- monoclinic BiHg2ZnI3 [Pm]: PBEsol (remark: doubtful: the cell and its end members may not have kept one structure) mixing enthalpy with respect to Pm Hg3BiI3 and Pm Zn3BiI3 14.38 meV atom⁻¹